Relaxed structures from a DFT study of Rh on Si's site in SiC (F-43m)

They can include metastable forms and reference structures, such as a clean host or a free molecule. Learned potentials proposed many of the starting structures, and made any amorphous part.

A periodic cell (C108RhSi107, charge -1, net moment 2 μB), relaxed in HSE06:
216
Lattice="0 13.0701 0 -13.0701 0 0 0 0 13.0701" pbc="T T T"
Si -8.728 0 0
Si -4.342 0 0
Rh 0 0 0
Si -10.904 2.19 0.006
Si -6.535 2.175 0
Si -8.709 4.359 0.002
Si 0 4.358 0
Si -10.89 6.535 0
Si -6.535 6.535 0
Si -2.18 6.535 0
Si -4.361 8.711 0.002
Si 0 8.712 0
Si -6.535 10.895 0
Si -2.166 10.88 0.005
C -7.628 1.088 1.088
C -3.253 1.089 1.089
C -9.792 3.279 1.091
C -5.445 3.266 1.09
C -1.091 3.283 1.096
C -11.979 5.448 1.091
C -7.619 5.447 1.09
C -3.273 5.449 1.09
C -9.797 7.621 1.09
C -5.45 7.623 1.09
C -1.091 7.622 1.091
C -11.979 9.787 1.096
C -7.625 9.804 1.09
C -3.278 9.791 1.091
C -9.817 11.981 1.089
C -5.442 11.982 1.088
C -11.934 1.191 1.191
C -1.136 11.879 1.191
Si -10.904 0.005 2.19
Si -6.535 0 2.175
Si -8.716 2.179 2.179
Si -4.349 2.174 2.175
Si -0.006 2.201 2.201
Si -10.892 4.357 2.183
Si -6.534 4.355 2.178
Si -2.18 4.362 2.179
Si -8.71 6.534 2.179
Si -4.359 6.536 2.179
Si 0 6.535 2.18
Si -10.89 8.708 2.179
Si -6.536 8.715 2.178
Si -2.177 8.713 2.183
Si -13.064 10.87 2.201
Si -8.721 10.895 2.175
Si -4.354 10.891 2.179
Si -2.166 13.065 2.19
C -9.792 1.09 3.28
C -5.445 1.089 3.266
C -1.091 1.096 3.283
C -11.983 3.293 3.293
C -7.622 3.268 3.268
C -3.268 3.269 3.269
C -9.798 5.448 3.27
C -5.447 5.446 3.268
C -1.092 5.45 3.272
C -11.978 7.62 3.272
C -7.623 7.624 3.268
C -3.271 7.622 3.27
C -9.802 9.801 3.269
C -5.448 9.802 3.268
C -1.087 9.777 3.293
C -11.979 11.974 3.283
C -7.625 11.98 3.266
C -3.278 11.98 3.28
Si -8.709 0.001 4.359
Si 0 0 4.358
Si -10.892 2.183 4.357
Si -6.534 2.178 4.355
Si -2.18 2.179 4.362
Si -8.712 4.356 4.356
Si -4.357 4.356 4.356
Si 0 4.368 4.368
Si -10.889 6.534 4.359
Si -6.535 6.535 4.356
Si -2.181 6.536 4.359
Si -8.712 8.714 4.356
Si -4.358 8.714 4.356
Si 0.001 8.702 4.368
Si -10.89 10.891 4.362
Si -6.536 10.892 4.355
Si -2.177 10.887 4.357
Si -4.361 13.068 4.359
C -11.979 1.09 5.448
C -7.619 1.09 5.447
C -3.273 1.09 5.449
C -9.798 3.27 5.448
C -5.447 3.268 5.446
C -7.623 5.446 5.446
C -3.27 5.446 5.446
C -9.799 7.624 5.446
C -5.447 7.624 5.446
C -7.623 9.802 5.446
C -3.271 9.8 5.448
C -9.797 11.98 5.449
C -5.45 11.98 5.447
C -1.091 11.979 5.448
C -1.092 3.272 5.45
C -11.979 5.452 5.452
C -1.091 7.618 5.452
C -11.978 9.798 5.45
Si -10.89 0 6.535
Si -6.535 0 6.535
Si -2.18 0 6.535
Si -8.71 2.179 6.534
Si -4.359 2.179 6.537
Si 0 2.18 6.535
Si -10.889 4.358 6.534
Si -6.535 4.356 6.535
Si -2.181 4.358 6.536
Si -8.712 6.535 6.535
Si -4.358 6.535 6.535
Si 0 6.535 6.535
Si -10.889 8.711 6.536
Si -6.535 8.714 6.535
Si -2.181 8.711 6.534
Si -8.71 10.891 6.536
Si -4.359 10.891 6.534
Si 0 10.89 6.535
C -9.797 1.09 7.621
C -5.45 1.089 7.623
C -1.091 1.09 7.622
C -11.978 3.272 7.62
C -7.623 3.268 7.625
C -3.271 3.269 7.623
C -9.799 5.446 7.624
C -5.447 5.446 7.624
C -1.091 5.452 7.618
C -11.979 7.618 7.618
C -7.623 7.624 7.624
C -3.27 7.624 7.624
C -9.798 9.8 7.623
C -5.447 9.802 7.625
C -1.092 9.798 7.62
C -11.979 11.979 7.622
C -7.619 11.98 7.623
C -3.273 11.98 7.621
Si -4.361 0.001 8.711
Si 0 0 8.712
Si -10.89 2.179 8.709
Si -6.536 2.178 8.715
Si -2.177 2.183 8.713
Si -8.712 4.356 8.714
Si -4.358 4.356 8.714
Si 0.001 4.368 8.702
Si -10.889 6.536 8.712
Si -6.535 6.535 8.714
Si -2.181 6.534 8.712
Si -8.712 8.714 8.714
Si -4.357 8.714 8.714
Si 0 8.702 8.702
Si -10.892 10.887 8.713
Si -6.534 10.892 8.715
Si -2.18 10.891 8.709
Si -8.709 13.068 8.711
C -11.979 1.096 9.788
C -7.625 1.089 9.805
C -3.278 1.09 9.791
C -9.802 3.269 9.801
C -5.448 3.268 9.802
C -1.087 3.293 9.777
C -7.623 5.446 9.802
C -3.271 5.447 9.801
C -11.978 5.45 9.798
C -9.798 7.622 9.801
C -5.447 7.624 9.802
C -1.092 7.62 9.798
C -11.983 9.777 9.777
C -7.622 9.802 9.802
C -3.268 9.801 9.801
C -9.792 11.98 9.791
C -5.445 11.98 9.805
C -1.091 11.974 9.787
Si -6.535 0 10.895
Si -2.166 0.005 10.881
Si -13.064 2.2 10.87
Si -8.721 2.174 10.896
Si -4.354 2.178 10.892
Si -10.89 4.362 10.891
Si -6.536 4.355 10.892
Si -2.177 4.357 10.888
Si -8.71 6.536 10.892
Si -4.359 6.534 10.892
Si 0 6.535 10.89
Si -10.892 8.713 10.887
Si -6.534 8.715 10.892
Si -2.18 8.708 10.891
Si -8.716 10.891 10.892
Si -4.349 10.895 10.896
Si -0.006 10.869 10.87
Si -10.904 13.064 10.881
C -1.135 1.191 11.879
C -11.934 11.879 11.879
C -9.817 1.089 11.982
C -5.442 1.088 11.982
C -11.979 3.283 11.974
C -7.625 3.266 11.981
C -3.278 3.279 11.98
C -9.797 5.449 11.98
C -5.45 5.447 11.981
C -1.091 5.448 11.98
C -11.979 7.622 11.98
C -7.619 7.623 11.981
C -3.273 7.621 11.98
C -9.792 9.791 11.98
C -5.445 9.804 11.981
C -1.091 9.787 11.974
C -7.628 11.982 11.982
C -3.253 11.981 11.982
Si -2.166 2.19 13.065
Si -4.361 4.359 13.069
Si -8.709 8.711 13.069
Si -10.904 10.88 13.065

A periodic cell (C108RhSi107, net moment 1 μB), relaxed in HSE06:
216
Lattice="0 13.0701 0 -13.0701 0 0 0 0 13.0701" pbc="T T T"
Si -8.718 0 0
Si -4.352 0 0
Rh -0.001 0 0
Si -6.535 2.178 0
Si -2.18 2.18 0.002
Si -8.712 4.358 0
Si -4.358 4.358 0
Si 0 4.352 0
Si -10.892 6.535 0
Si -6.535 6.535 0
Si -2.178 6.535 0
Si -8.712 8.712 0
Si -4.358 8.712 0.001
Si 0 8.718 0
Si -10.89 10.89 0.002
Si -6.535 10.892 0
C -7.626 1.088 1.089
C -3.264 1.088 1.093
C -9.8 3.27 1.093
C -5.446 3.268 1.089
C -1.088 3.263 1.093
C -11.982 5.444 1.089
C -7.624 5.446 1.089
C -3.268 5.446 1.089
C -9.802 7.624 1.089
C -5.447 7.623 1.089
C -1.089 7.626 1.089
C -11.982 9.806 1.093
C -7.624 9.802 1.089
C -3.27 9.8 1.093
C -9.807 11.982 1.093
C -5.444 11.981 1.089
C -11.936 1.134 1.192
C -1.135 11.935 1.193
Si -6.535 0 2.178
Si -2.19 0.012 2.213
Si -8.712 2.177 2.182
Si -4.357 2.18 2.179
Si -0.013 2.189 2.213
Si -10.893 4.358 2.182
Si -6.535 4.357 2.178
Si -2.18 4.357 2.179
Si -8.713 6.535 2.178
Si -4.357 6.535 2.178
Si 0 6.535 2.178
Si -10.89 8.713 2.179
Si -6.535 8.713 2.178
Si -2.177 8.712 2.182
Si -13.058 10.88 2.213
Si -8.713 10.89 2.179
Si -4.358 10.893 2.182
Si -10.881 13.057 2.213
C -9.788 1.09 3.284
C -5.447 1.09 3.267
C -1.096 1.095 3.293
C -11.98 3.282 3.284
C -7.623 3.269 3.267
C -3.269 3.268 3.27
C -9.801 5.447 3.267
C -5.446 5.446 3.267
C -1.091 5.447 3.267
C -11.98 7.623 3.267
C -7.624 7.624 3.267
C -3.269 7.623 3.267
C -9.802 9.801 3.27
C -5.447 9.801 3.267
C -1.09 9.787 3.284
C -11.975 11.974 3.293
C -7.623 11.979 3.267
C -3.283 11.98 3.284
Si -4.366 0.001 4.365
Si 0 0 4.368
Si -10.889 2.181 4.361
Si -6.535 2.18 4.356
Si -2.185 2.184 4.37
Si -8.712 4.358 4.356
Si -4.358 4.358 4.357
Si -0.002 4.366 4.365
Si -10.89 6.535 4.357
Si -6.535 6.535 4.356
Si -2.18 6.534 4.357
Si -8.712 8.712 4.357
Si -4.358 8.712 4.356
Si 0.001 8.704 4.365
Si -10.886 10.885 4.37
Si -6.536 10.89 4.357
Si -2.181 10.889 4.362
Si -8.704 13.068 4.365
C -11.979 1.091 5.45
C -7.619 1.09 5.448
C -9.799 3.271 5.447
C -5.447 3.269 5.446
C -7.624 5.446 5.446
C -3.27 5.447 5.446
C -11.98 5.451 5.448
C -9.801 7.623 5.446
C -5.447 7.623 5.446
C -1.091 7.619 5.448
C -7.623 9.8 5.446
C -3.271 9.799 5.447
C -5.451 11.979 5.448
C -1.092 11.978 5.45
C -3.274 1.091 5.451
C -1.091 3.274 5.451
C -11.979 9.796 5.451
C -9.796 11.979 5.451
Si -10.888 0 6.535
Si -6.535 0 6.535
Si -2.183 0 6.535
Si -8.709 2.181 6.533
Si -4.361 2.181 6.537
Si 0 2.182 6.535
Si -10.889 4.361 6.533
Si -6.535 4.358 6.535
Si -2.181 4.361 6.537
Si -8.712 6.535 6.535
Si -4.358 6.535 6.535
Si 0 6.535 6.535
Si -10.889 8.709 6.537
Si -6.535 8.712 6.535
Si -2.181 8.709 6.533
Si -8.709 10.889 6.537
Si -4.361 10.889 6.533
Si 0 10.887 6.535
C -9.796 1.091 7.619
C -5.451 1.09 7.622
C -1.092 1.091 7.621
C -11.979 3.274 7.619
C -7.623 3.269 7.625
C -3.271 3.271 7.623
C -9.801 5.447 7.625
C -5.447 5.446 7.625
C -1.091 5.451 7.622
C -11.98 7.619 7.622
C -7.624 7.623 7.625
C -3.27 7.623 7.625
C -9.799 9.799 7.623
C -5.447 9.8 7.625
C -1.091 9.796 7.619
C -11.979 11.979 7.621
C -7.619 11.979 7.622
C -3.274 11.979 7.619
Si -8.704 0.001 8.706
Si 0 0 8.702
Si -10.886 2.184 8.701
Si -6.536 2.18 8.714
Si -2.181 2.181 8.709
Si -8.712 4.358 8.713
Si -4.358 4.358 8.714
Si 0.001 4.366 8.706
Si -10.89 6.534 8.714
Si -6.535 6.535 8.714
Si -2.18 6.535 8.714
Si -8.712 8.712 8.714
Si -4.358 8.712 8.713
Si -0.002 8.704 8.706
Si -10.889 10.889 8.709
Si -6.535 10.89 8.714
Si -2.185 10.886 8.701
Si -4.366 13.069 8.706
C -11.975 1.095 9.777
C -7.623 1.09 9.803
C -3.282 1.09 9.786
C -9.802 3.269 9.801
C -5.447 3.269 9.803
C -1.09 3.282 9.786
C -11.98 5.447 9.803
C -7.624 5.446 9.803
C -3.269 5.447 9.803
C -9.801 7.623 9.803
C -5.446 7.624 9.803
C -1.091 7.623 9.803
C -11.98 9.788 9.786
C -7.623 9.801 9.803
C -3.269 9.801 9.801
C -9.788 11.98 9.786
C -5.447 11.979 9.803
C -1.096 11.974 9.777
Si -10.881 0.012 10.857
Si -6.535 0 10.893
Si -13.058 2.189 10.857
Si -8.713 2.18 10.891
Si -4.358 2.177 10.889
Si -10.89 4.357 10.891
Si -6.535 4.357 10.892
Si -2.177 4.358 10.888
Si -8.713 6.535 10.892
Si -4.357 6.535 10.892
Si 0 6.535 10.893
Si -10.893 8.712 10.889
Si -6.535 8.713 10.892
Si -2.18 8.713 10.891
Si -8.712 10.893 10.889
Si -4.357 10.89 10.891
Si -0.013 10.881 10.857
Si -2.19 13.058 10.857
C -1.135 1.135 11.878
C -11.936 11.936 11.878
C -9.807 1.088 11.977
C -5.444 1.088 11.982
C -11.982 3.263 11.977
C -7.624 3.268 11.981
C -3.27 3.27 11.977
C -9.802 5.446 11.981
C -5.447 5.446 11.981
C -1.089 5.444 11.982
C -11.982 7.626 11.982
C -7.624 7.623 11.981
C -3.268 7.624 11.981
C -9.8 9.8 11.977
C -5.446 9.802 11.981
C -1.088 9.806 11.977
C -7.626 11.981 11.982
C -3.264 11.982 11.977
Si -10.89 2.18 13.068
Si -2.18 10.89 13.069

A periodic cell (C108RhSi107, charge +1), relaxed in HSE06:
216
Lattice="0 13.0701 0 -13.0701 0 0 0 0 13.0701" pbc="T T T"
C -12.027 1.135 1.043
C -9.756 11.935 1.043
C -7.617 1.093 1.086
C -3.268 1.089 1.089
C -9.799 3.275 1.086
C -5.444 3.269 1.089
C -1.095 3.274 1.086
C -11.981 5.446 1.089
C -7.622 5.448 1.089
C -3.269 5.447 1.088
C -9.802 7.624 1.089
C -5.445 7.623 1.088
C -1.091 7.622 1.089
C -11.984 9.795 1.086
C -7.618 9.796 1.086
C -3.27 9.801 1.089
C -5.446 11.981 1.089
C -1.096 11.978 1.086
Rh -10.892 0 2.178
Si -6.529 0 2.178
Si -2.184 0 2.178
Si -8.689 2.203 2.157
Si -4.357 2.18 2.178
Si -0.025 2.203 2.2
Si -10.892 4.363 2.178
Si -6.529 4.363 2.176
Si -2.185 4.363 2.181
Si -8.712 6.535 2.178
Si -4.357 6.535 2.178
Si -0.002 6.535 2.178
Si -10.892 8.707 2.178
Si -6.529 8.707 2.181
Si -2.185 8.707 2.176
Si -8.689 10.867 2.2
Si -4.357 10.89 2.178
Si -0.025 10.867 2.157
C -9.757 1.135 3.314
C -5.446 1.089 3.268
C -1.096 1.093 3.271
C -11.984 3.275 3.271
C -7.618 3.274 3.271
C -3.27 3.269 3.268
C -9.802 5.446 3.268
C -5.445 5.447 3.268
C -1.091 5.448 3.268
C -11.981 7.624 3.268
C -7.622 7.622 3.268
C -3.269 7.623 3.268
C -9.799 9.795 3.271
C -5.444 9.801 3.268
C -1.095 9.796 3.271
C -12.027 11.935 3.314
C -7.617 11.977 3.271
C -3.268 11.981 3.268
Si -4.357 0 4.359
Si -0.025 0.022 4.381
Si -10.913 2.203 4.381
Si -6.53 2.18 4.358
Si -2.187 2.185 4.363
Si -8.712 4.362 4.358
Si -4.357 4.359 4.359
Si -0.006 4.366 4.363
Si -10.892 6.535 4.359
Si -6.533 6.534 4.359
Si -2.181 6.536 4.359
Si -8.707 8.704 4.363
Si -4.356 8.711 4.359
Si -0.001 8.708 4.358
Si -10.87 10.867 4.381
Si -6.526 10.886 4.363
Si -2.184 10.89 4.358
Si -8.689 13.048 4.381
C -3.27 1.09 5.448
C -5.446 3.268 5.447
C -1.091 3.269 5.448
C -11.982 5.448 5.448
C -7.623 5.446 5.447
C -3.268 5.446 5.447
C -9.802 7.622 5.448
C -5.445 7.624 5.447
C -1.09 7.624 5.447
C -7.623 9.801 5.448
C -3.268 9.802 5.447
C -5.444 11.98 5.448
C -11.984 1.093 5.453
C -7.618 1.092 5.452
C -9.8 3.274 5.452
C -11.984 9.796 5.452
C -9.799 11.978 5.453
C -1.095 11.978 5.452
Si -10.892 0 6.541
Si -2.185 0.003 6.541
Si -8.712 2.18 6.54
Si -4.357 2.18 6.537
Si -0.006 2.185 6.544
Si -10.894 4.363 6.541
Si -6.534 4.358 6.536
Si -2.181 4.359 6.538
Si -8.711 6.534 6.537
Si -4.357 6.535 6.536
Si -0.002 6.536 6.537
Si -10.889 8.707 6.541
Si -6.533 8.711 6.538
Si -2.179 8.712 6.536
Si -8.707 10.886 6.544
Si -4.356 10.89 6.537
Si -0.001 10.89 6.54
Si -6.529 13.067 6.541
C -9.802 1.089 7.624
C -5.445 1.09 7.626
C -1.091 1.09 7.626
C -11.982 3.27 7.626
C -7.623 3.268 7.624
C -3.268 3.268 7.625
C -9.802 5.447 7.626
C -5.446 5.446 7.624
C -1.09 5.446 7.625
C -11.982 7.623 7.626
C -7.623 7.624 7.625
C -3.268 7.624 7.624
C -9.802 9.801 7.626
C -5.445 9.802 7.625
C -1.09 9.802 7.624
C -11.981 11.981 7.624
C -7.622 11.98 7.626
C -3.269 11.98 7.626
Si -8.712 0 8.713
Si -4.357 0 8.713
Si -0.002 0 8.713
Si -10.892 2.18 8.713
Si -6.533 2.18 8.713
Si -2.181 2.18 8.714
Si -8.711 4.359 8.713
Si -4.357 4.358 8.713
Si -0.002 4.359 8.714
Si -10.892 6.535 8.713
Si -6.534 6.535 8.713
Si -2.18 6.535 8.713
Si -8.711 8.711 8.714
Si -4.357 8.712 8.713
Si -0.002 8.711 8.713
Si -10.892 10.89 8.713
Si -6.533 10.89 8.714
Si -2.181 10.89 8.713
C -11.981 1.089 9.802
C -7.622 1.09 9.8
C -3.269 1.09 9.801
C -9.802 3.269 9.8
C -5.445 3.268 9.802
C -1.09 3.268 9.802
C -11.982 5.447 9.801
C -7.623 5.446 9.802
C -3.268 5.446 9.802
C -9.802 7.623 9.801
C -5.446 7.624 9.802
C -1.09 7.624 9.802
C -11.982 9.801 9.8
C -7.623 9.802 9.802
C -3.268 9.802 9.802
C -9.802 11.981 9.802
C -5.445 11.98 9.801
C -1.091 11.98 9.8
Si -10.892 0 10.886
Si -6.529 0.003 10.885
Si -8.707 2.185 10.883
Si -4.356 2.18 10.889
Si -0.001 2.18 10.886
Si -10.889 4.363 10.885
Si -6.533 4.359 10.889
Si -2.179 4.358 10.891
Si -8.711 6.536 10.889
Si -4.357 6.535 10.89
Si -0.002 6.534 10.889
Si -10.894 8.707 10.885
Si -6.534 8.712 10.891
Si -2.181 8.711 10.889
Si -8.712 10.89 10.886
Si -4.357 10.89 10.889
Si -0.006 10.886 10.883
Si -2.185 13.067 10.885
C -9.799 1.093 11.974
C -5.444 1.09 11.979
C -1.095 1.092 11.975
C -11.984 3.274 11.975
C -7.623 3.269 11.979
C -3.268 3.268 11.98
C -9.802 5.448 11.979
C -5.445 5.446 11.98
C -1.09 5.446 11.98
C -11.982 7.622 11.979
C -7.623 7.624 11.98
C -3.268 7.624 11.98
C -9.8 9.796 11.975
C -5.446 9.802 11.98
C -1.091 9.801 11.979
C -11.984 11.977 11.974
C -7.618 11.978 11.975
C -3.27 11.98 11.979
Si -8.689 0.022 13.045
Si -10.87 2.203 13.045
Si -10.913 10.867 13.045
Si -0.025 13.048 13.045
Si -4.357 0 13.068
Si -6.526 2.185 13.064
Si -2.184 2.18 13.069
Si -8.707 4.366 13.064
Si -4.356 4.359 13.068
Si -0.001 4.362 13.069
Si -10.892 6.535 13.068
Si -6.533 6.536 13.068
Si -2.181 6.534 13.068
Si -8.712 8.708 13.069
Si -4.357 8.711 13.068
Si -0.006 8.704 13.064
Si -6.53 10.89 13.069
Si -2.187 10.886 13.064

A periodic cell (C108RhSi107, charge +1), relaxed in HSE06:
216
Lattice="0 13.0701 0 -13.0701 0 0 0 0 13.0701" pbc="T T T"
Si -8.708 0 -0.001
Si -4.363 0 -0.001
Rh 0 0 -0.001
Si -6.535 2.18 -0.001
Si -2.203 2.203 0.021
Si -4.363 4.363 0.002
Si 0 4.362 -0.001
Si -10.89 6.535 -0.001
Si -6.535 6.535 -0.001
Si -2.18 6.535 -0.001
Si -8.707 8.707 0.002
Si 0 8.707 -0.001
Si -10.867 10.867 0.021
Si -6.535 10.89 -0.001
C -11.935 1.135 1.135
C -7.624 1.089 1.089
C -3.275 1.092 1.092
C -9.796 3.274 1.091
C -5.448 3.269 1.089
C -1.093 3.274 1.092
C -11.981 5.446 1.089
C -7.623 5.447 1.089
C -3.27 5.448 1.089
C -9.801 7.622 1.089
C -5.447 7.623 1.089
C -1.089 7.624 1.089
C -11.978 9.795 1.092
C -7.622 9.8 1.089
C -3.274 9.796 1.091
C -1.135 11.935 1.134
C -9.796 11.977 1.092
C -5.446 11.981 1.089
Si -6.535 0 2.179
Si -2.203 0.021 2.202
Si -8.708 2.18 2.179
Si -4.366 2.184 2.184
Si -0.022 2.203 2.202
Si -10.89 4.362 2.179
Si -6.536 4.359 2.18
Si -2.185 4.366 2.184
Si -8.711 6.534 2.179
Si -4.359 6.536 2.18
Si 0 6.535 2.179
Si -10.886 8.704 2.184
Si -6.534 8.711 2.18
Si -2.18 8.708 2.179
Si -13.048 10.867 2.202
Si -8.704 10.885 2.184
Si -4.362 10.89 2.179
Si -10.867 13.048 2.202
C -9.796 1.092 3.273
C -5.448 1.09 3.269
C -1.093 1.092 3.274
C -11.978 3.274 3.273
C -7.624 3.268 3.268
C -3.269 3.269 3.268
C -9.802 5.446 3.268
C -5.446 5.446 3.268
C -1.09 5.448 3.269
C -11.98 7.622 3.269
C -7.624 7.623 3.268
C -3.268 7.624 3.268
C -9.801 9.801 3.268
C -5.446 9.802 3.268
C -1.092 9.796 3.273
C -11.978 11.977 3.274
C -7.622 11.98 3.269
C -3.274 11.978 3.273
Si -4.363 0.003 4.362
Si 0 0 4.362
Si -10.89 2.18 4.361
Si -6.536 2.18 4.358
Si -2.185 2.184 4.365
Si -8.712 4.358 4.357
Si -4.359 4.359 4.358
Si -0.003 4.363 4.362
Si -10.89 6.534 4.358
Si -6.535 6.535 4.357
Si -2.18 6.536 4.358
Si -13.067 8.707 4.362
Si -8.711 8.711 4.358
Si -4.358 8.712 4.357
Si -10.886 10.885 4.365
Si -6.534 10.89 4.358
Si -2.18 10.89 4.361
Si -8.707 13.067 4.362
C -11.981 1.089 5.445
C -7.623 1.09 5.446
C -3.27 1.09 5.447
C -9.802 3.268 5.445
C -5.446 3.268 5.446
C -1.09 3.269 5.447
C -11.98 5.447 5.446
C -7.624 5.446 5.445
C -3.268 5.446 5.446
C -9.802 7.623 5.446
C -5.446 7.624 5.445
C -1.09 7.623 5.446
C -11.98 9.8 5.447
C -7.624 9.802 5.446
C -3.268 9.802 5.445
C -9.801 11.98 5.447
C -5.447 11.98 5.446
C -1.089 11.981 5.445
Si -10.89 0 6.534
Si -6.535 0 6.534
Si -2.18 0 6.534
Si -8.711 2.18 6.534
Si -4.359 2.18 6.535
Si 0 2.18 6.534
Si -10.89 4.359 6.534
Si -6.535 4.358 6.534
Si -2.18 4.359 6.535
Si -8.712 6.535 6.534
Si -4.358 6.535 6.534
Si 0 6.535 6.534
Si -10.89 8.711 6.535
Si -6.535 8.712 6.534
Si -2.18 8.711 6.534
Si -8.711 10.89 6.535
Si -4.359 10.89 6.534
Si 0 10.89 6.534
C -9.801 1.09 7.621
C -5.447 1.09 7.622
C -1.089 1.089 7.623
C -11.98 3.269 7.621
C -7.624 3.268 7.623
C -3.268 3.268 7.623
C -9.802 5.446 7.623
C -5.446 5.446 7.623
C -1.09 5.447 7.622
C -11.98 7.623 7.622
C -7.624 7.624 7.623
C -3.268 7.624 7.623
C -9.802 9.802 7.623
C -5.446 9.802 7.623
C -1.09 9.8 7.621
C -11.981 11.981 7.623
C -7.623 11.98 7.622
C -3.27 11.98 7.621
Si -8.707 0.003 8.706
Si 0 0 8.707
Si -10.886 2.184 8.704
Si -6.534 2.18 8.71
Si -2.18 2.18 8.707
Si -13.067 4.363 8.706
Si -8.711 4.359 8.71
Si -4.358 4.358 8.712
Si -10.89 6.536 8.71
Si -6.535 6.535 8.711
Si -2.18 6.534 8.71
Si -8.712 8.712 8.712
Si -4.359 8.711 8.71
Si -0.003 8.707 8.706
Si -10.89 10.89 8.707
Si -6.536 10.89 8.71
Si -2.185 10.885 8.704
Si -4.363 13.067 8.706
C -11.978 1.092 9.795
C -7.622 1.09 9.8
C -3.274 1.092 9.796
C -9.801 3.269 9.8
C -5.446 3.268 9.801
C -1.092 3.274 9.796
C -11.98 5.448 9.8
C -7.624 5.446 9.801
C -3.268 5.446 9.801
C -9.802 7.624 9.801
C -5.446 7.624 9.801
C -1.09 7.622 9.8
C -11.978 9.796 9.796
C -7.624 9.802 9.801
C -3.269 9.801 9.8
C -9.796 11.978 9.796
C -5.448 11.98 9.8
C -1.093 11.977 9.795
Si -10.867 0.022 10.866
Si -6.535 0 10.889
Si -13.048 2.203 10.866
Si -8.704 2.184 10.885
Si -4.362 2.18 10.89
Si -10.886 4.366 10.885
Si -6.534 4.359 10.889
Si -2.18 4.362 10.89
Si -8.711 6.536 10.889
Si -4.359 6.534 10.889
Si 0 6.535 10.889
Si -10.89 8.708 10.89
Si -6.536 8.711 10.889
Si -2.185 8.704 10.885
Si -8.708 10.89 10.89
Si -4.366 10.885 10.885
Si -0.022 10.867 10.867
Si -2.203 13.048 10.866
C -1.135 1.135 11.934
C -11.935 11.935 11.934
C -9.796 1.092 11.977
C -5.446 1.089 11.98
C -11.978 3.274 11.977
C -7.622 3.269 11.98
C -3.274 3.274 11.977
C -9.801 5.448 11.98
C -5.447 5.447 11.979
C -1.089 5.446 11.98
C -11.981 7.624 11.98
C -7.623 7.623 11.979
C -3.27 7.622 11.98
C -9.796 9.796 11.977
C -5.448 9.8 11.98
C -1.093 9.795 11.977
C -7.624 11.981 11.98
C -3.275 11.977 11.977
Si -10.867 2.203 13.048
Si -2.203 10.867 13.048
Si -8.707 4.363 13.067
Si -4.363 8.707 13.067
